Simulation summary

r2SCAN run on Zr6Si2O15F in P1, close dopant pair finished: highest spin magnetic moment among all atomic sites = 0.423 Bohr magnetons, E(pair) − E(isolated defects) = 0.039 eV
LDA run on Ag2SiSeTe2 in Cmc21, (010)-oriented surface, 11.1 Å thick film finished: VBM depth below vacuum = 5.26 eV
BEEF-vdW run on SrCu3Ge2 in P63/mmc, Li dopant on a Cu site (7-fold site), 1-in-18 replacement finished: electronic DOS in a window of about ±0.4 eV centered on the Fermi energy = 0.394 states/eV per atom
r2SCAN run on Ru3PtAl4 in R-3m, (11-20) surface, 10.5 Å film finished: electronic DOS in a window of about ±0.2 eV centered on the Fermi energy = 0.429 states/eV per atom
MS-PBEl run on HfZr5Au2N2 in I4/mmm (remark: doubtful: the cell and its end members may not have kept one structure) finished: ΔH_mix relative to Hf3AuN (Pm-3m) and Zr3AuN (Pm-3m) = -1.146 meV/atom
r2SCAN run on L21 TaCo2Al, Ga dopant on a Co site, 1-in-16 replacement finished: unit cell dimension a = 5.948 Å, average bond length at the dopant site (8 nearest neighbors) = 2.636 Å, volumetric strain based on volume per atom = 1.380 %
r2SCAN+rVV10 run on Ga2Al2As3Sb in P3m1, Be dopant on an Al site (site 2 of 2), 1-in-8 replacement finished: theoretical widest gap in the density of states around EF = 0.604 eV, theoretical HOMO-LUMO gap = 0.000 eV
r2SCAN+D3(BJ)-ATM run on InGa3Al2P6 in C2, neutral P self-interstitial, pure-element reservoirs, 36-atom supercell (remark: doubtful: it includes the strain energy of another functional's geometry) finished: formation energy E_f = 3.13 eV
LDA run on Mn2Co2SiGe in P-6m2, (11-20)-oriented surface, 4.0 Å thick film finished: electronic DOS in a window of about ±0.2 eV centered on the Fermi energy = 1.091 states/eV per atom, spin polarization around the Fermi energy = 1.28 %, highest spin magnetic moment among all atomic sites = 2.409 Bohr magnetons
r2SCAN run on Bi2InSbTe6 in Imm2, (010) surface, 9.5 Å film (remark: doubtful: the cells may differ in a second way, such as a distortion that only some of them made, so their differences needn't come from the stated change) finished: workfunction = 4.26 eV
PBEsol run on D019 Ti3In in P63/mmc, Zn substituting for In, 1 in 6 finished: substitutional energy = 0.44 eV
HSE06 run on Zr4NiSn in P4/mcc, Pb substituting for Sn, 1 in 4 finished: substitutional energy = 0.84 eV